First-principles data

## aniline adsorbed on α-quartz SiO2(0001) with 9.7 geminal silanols per nm², not dissociated, surface concentration 0.70E14 cm-2
rev-vdW-DF2//r2SCAN+rVV10 results
remark: the same calculation in r2SCAN+rVV10 missed its lab check
binding energy to the surface (negative if bound): -0.63 eV

## reaction 0.7234 W(s) + O2(g) → 0.04255 W17O47(s)
r2SCAN+rVV10//rev-vdW-DF2 results
remark: not checked against measurements
electronic reaction energy ΔEr: -6.32 eV
ΔG at 200 °C with each gas at 1 bar: -5.42 eV
ΔG at 300 °C with each gas at 1 bar: -5.24 eV
ΔG at 400 °C with each gas at 1 bar: -5.06 eV